Simulation summary

## SrAg2AlGe in Imm2
r2SCAN results
density: 6.160 g/cm³
avg. NN distance rNN: 2.761 angstrom
lattice parameter a: 4.209 angstrom
lattice constant b: 4.440 angstrom
length of lattice vector c: 11.63 angstrom
mean bond length between the Al site and its 4 nearest neighbours: 2.687 angstrom

## rhombohedral Mo2Zr2C3 in R-3m, #166
r2SCAN results
density: 7.655 g/cm³
avg. NN distance rNN: 2.193 angstrom
lattice parameter a: 3.187 angstrom
length of lattice vector c: 30.37 angstrom
mean bond length between the Mo site and its 3 nearest neighbours: 2.120 angstrom

## tetragonal Mg2SeTe in I-42d, #122
r2SCAN results
density: 3.554 g/cm³
avg. NN distance rNN: 2.640 angstrom
lattice parameter a: 6.210 angstrom
length of lattice vector c: 12.37 angstrom
mean separation ⟨d⟩ between magnesium and its 4 closest neighbors: 2.689 angstrom

## rhombohedral ZnBaS2O8 in R-3, #148
r2SCAN results
density: 4.310 g/cm³
avg. NN distance rNN: 1.648 angstrom
lattice parameter a: 4.886 angstrom
length of lattice vector c: 22.07 angstrom
mean bond length between the Zn site and its 6 nearest neighbours: 2.096 angstrom